Calculations on a (11-20)-oriented zirconium carbosulfide MAX phase surface (6.8 Å film) with DFT (PBE) yield a mean distance to the nearest neighbour of 2.323 Å, a distance between the film's outermost nuclei of 5.560 Å and a shortest distance between two atoms of 2.214 Å.